Calculated properties

Within r2SCAN+U, Ni1 O3 Sr1 (P6<sub>3</sub>cm, No. 185) is found to have a volume of 12 Å^3/atom.
Within r²SCAN, N2 Sb3 Sc3 (P-3m1, No. 164) is found to have a volume of 19 Å^3/atom.